r²SCAN+rVV10 gives vanadium and nitrogen co-doped monoclinic HfO2 (P21/c) with cation-site and anion-site dopant fractions of 6.25% and 3.12% respectively (unstressed, disorder represented by a single Hf30V2O62N2 quasirandom cell) a Bader charge of V (average) of 2.17 e, a Bader charge of Hf (average) of 2.72 e, a Bader charge of O (average) of -1.35 e and a Bader charge of N (average) of -1.13 e.